InGaZnO₄ (amorphous, low density, 5.24 g/cm³), O atom (bonded to 3 In and 1 Zn; 3.35 Å from the defect) at interstitial H (charge +1; as a hydroxyl; nearest metals Zn at 2.4 Å, Zn at 2.5 Å, In at 2.7 Å, Ga at 3.5 Å and In at 3.6 Å)
functional: HSE06 on r2SCAN geometries
remark: such values missed their lab check; a learned potential made the glass
nuclear quadrupole coupling constant C_Q of ¹⁷O: 2.57 MHz

amorphous In-Ga-Zn oxide (In:Ga:Zn = 10:1:1), O atom (bonded to 4 In at 2.11 to 2.57 Å), defect-free, quenched sample 1
functional: HSE06 on r2SCAN geometries
remark: such values missed their lab check; a learned potential made the glass
nuclear quadrupole coupling constant C_Q of ¹⁷O: 2.08 MHz